First-principles data

Crystal & Symmetry & System & Theory & Result & experiment \\
\hline
MgZrO$_{3}$ & R$\bar{3}$ & gap: G0W0 & the Bethe-Salpeter equation (on r2SCAN's bands, from G0W0's gap) & theoretical first bright exciton energy (based on the G0W0 gap) 5.95 eV & - \\
GeS$_{2}$ & P6$_{3}$mc & - & HSE06+D3 & theoretical E$_{g}$ 1.27 eV & GeS2 (phase not stated): band gap = 3.4 eV \\